Computed values

According to r²SCAN, monoclinic Ga2O3 (gallium sesquioxide) (space group No. 12) (prototype: β-Ga2O3, cell: b < c < a, beta = 104°, compression ∥ [010], other σij = 0) has a bond distance r_Ga–O (bond stretched most by the load, compressive strain 0%) of 2.016 Å, a bond distance r_Ga–O (bond stretched most by the load, compressive strain 0.8%) of 2.025 Å, a bond distance r_Ga–O (bond stretched most by the load, compressive strain 2%) of 2.037 Å, a bond distance r_Ga–O (bond stretched most by the load, compressive strain 4%) of 2.056 Å, a bond distance r_Ga–O (bond stretched most by the load, compressive strain 6%) of 2.078 Å and a bond distance r_Ga–O (bond stretched most by the load, compressive strain 8%) of 2.104 Å.